Simulation summary

We ran ωB97M-V//ωB97X-D3(BJ) on the gas-phase dissociation IrO2(OH)2⁺ → IrO2(OH)⁺ + OH (remark: not checked against measurements; unsure, as CCSD(T) disagrees) and found that its dissociation energy at 0 K is 2.40 eV.

We ran r2SCAN meta-GGA on B₄Ta₃ in Immm, no. 71 (r2SCAN-relaxed structure, a < b < c) and found that its ballistic conductance per area (across the (111) plane) is 0.722 ×10¹⁵ S/m².

We ran HSE06 hybrid DFT on a cadmium-for-silicon substitution (Cd_Si) in zinc-blende Si₀.₅Ge₀.₅ (alloy with ordered site occupancies, energetically preferred defect structure taken separately for each charge) (remark: the spin is unsure; not checked against measurements) and found that its lowest principal value of the elastic dipole (positive if it expands the crystal) (charge 0) is 3.8 eV, its middle principal value of the elastic dipole (positive if it expands the crystal) (charge 0) is 3.8 eV and its highest principal value of the elastic dipole (positive if it expands the crystal) (charge 0) is 11.6 eV.

We ran transition-state theory on HSE06-D3(BJ)//r²SCAN+rVV10 on the reaction Si-H* + AlMe2(OiPr) → Si-AlMe(OiPr)* + CH4 (ligand exchange on a hydrogen-ended surface) on Si(100)-(2×1):H, one H per surface dimer atom (A = 1.18 nm² per surface cell) (remark: not checked against measurements) and found that its log10 of the rate constant of crossing the barrier in s⁻¹ (from the adsorbed state, 100 °C) is -2.2, its log10 of the rate constant of crossing the barrier in s⁻¹ (from the adsorbed state, 200 °C) is 0.9, its log10 of the rate constant of crossing the barrier in s⁻¹ (from the adsorbed state, 300 °C) is 3.0 and its log10 of the rate constant of crossing the barrier in s⁻¹ (from the adsorbed state, 400 °C) is 4.5.

We ran RPBE//r²SCAN+rVV10 on the reaction EtOH → C2H5O* + H* (by C-H scission; EtOH = ethanol) on clean (111) surface of copper (A = 0.88 nm² per cell) (remark: not checked against measurements) and found that its reaction energy (from the separated reactants to the adsorbed products, with the surface annealed) is 1.44 eV.

We ran r²SCAN-D4//PBE0-D3(BJ) on the gas-phase reaction AlCl2(OiPr) → AlCl2 + OiPr (remark: not checked against measurements) and found that its bond dissociation enthalpy at 298 K is 448.8 kJ/mol.

When the platinum interstitial (Ptᵢ) in 4H-silicon carbide in P6₃mc, no. 186 (lowest-energy structure taken separately for each charge) is calculated with DD-r²SCAN (remark: not checked against measurements), the lowest principal value of the elastic dipole (positive if it expands the crystal) (charge 0) is 20.7 eV, the middle principal value of the elastic dipole (positive if it expands the crystal) (charge 0) is 30.2 eV and the highest principal value of the elastic dipole (positive if it expands the crystal) (charge 0) is 45.9 eV.

We ran r2SCAN meta-GGA on an O atom (bonded to 3 Ga; 1.59 Å from the defect) at interstitial H (charge -1; as a hydroxyl; nearest metals Ga at 2.5 Å, Ga at 2.5 Å, Ga at 2.8 Å, Ga at 3.0 Å and Ga at 3.0 Å) in Ga₂O₃ in the amorphous phase (remark: not checked against measurements; a learned potential made the glass; metals trap two of the electrons, and in HSE06 such forms are almost never as stable as charge +1; includes a lasting rearrangement of the glass; without the cell's charged background, about 0.2 eV higher per unit of positive charge; with the core hole its sign may differ) and found that its initial-state O 1s binding-energy shift (relative to its element's mean in the defect-free film) is -0.51 eV and its initial-state O 1s binding-energy shift (relative to the same atom without the defect) is -0.86 eV.